AgCu (P4/mmm), under uniaxial strain of +1% in the [100] direction
functional: BEEF-vdW
remark: doubtful
average v_F: 11.79 10⁵ m/s

K2CuAgHf2Te6 (Amm2)
functional: rev-vdW-DF2
V/N: 29 Å³ per atom

Sb2S2Se (Immm)
functional: r²SCAN
remark: doubtful
strong-absorption onset (α = 10 μm⁻¹): 0.694 eV

GaAlP2 (P3m1), biaxially strained by -1% in the (0001) plane
functional: LDA
V/N: 20 Å³ per atom

CoAlF6 (R-3)
functional: PET-OMat-S (machine-learned potential)
min. optical phonon freq. at Γ (imag. as negative): 108.5 cm⁻¹

Fe6PdPt3Ni4 (P1)
functional: PET-OMat-S (machine-learned potential)
ΔE_f: -0.1 eV atom⁻¹

Mn2CoPb (F-43m)
functional: SOGGA
V/N: 14 Å³ per atom

LiGe2P3 (Cc)
functional: PBEsol+D3(BJ)
harmonic mean of the directional hole effective masses: 0.247 mₑ

Sr4SnS5 (I4/m)
functional: r²SCAN
V/N: 27 Å³ per atom

PdCoAu6 (I4/mmm)
functional: PET-OMat-S (machine-learned potential)
elastic stiffness c44: 32.23 GPa
Voigt-Reuss-Hill Poisson ratio ν_VRH: 0.424
polycrystalline longitudinal sound velocity: 3.166 km s⁻¹
shear sound speed (polycrystalline): 1.150 km s⁻¹
elastic Debye temperature θ_D: 151.6 K

Ba2CoOsO6 (Fm-3m)
functional: BEEF-vdW
remark: not the ground state
DOS within ~0.2 eV of E_F: 0.941 states/eV per atom
electron spin polarization in an energy window around E_F: 18.08 %
max. atomic spin moment m_s: 2.579 Bohr magnetons

C4H12Cl2CoN20 (P4nc), at 16 gigapascals
functional: HSE
remark: without LO-TO splitting
ω_max(Γ): 3659 cm⁻¹

Ta2TiO6 (C2/m), C2/m atomic arrangement with 67% mixed pairs
functional: MACE-MPA-0 (machine-learned potential)
V/N: 12 Å³ per atom

Au8Zn2Al (C2/m), biaxially strained by -3% in the (100) plane
functional: HISS
DOS within ~0.4 eV of E_F: 0.218 states/eV per atom

Xe (Fm-3m)
functional: r2SCAN+D3(BJ)
average electron effective mass: 0.40 mₑ

ZrTiSSe3 (Pm), +1.5% uniaxial strain along [001]
functional: OFR2
remark: doubtful: the gap is so narrow that the bands may be crossed or inverted
computed minimum direct band gap: 0.241 eV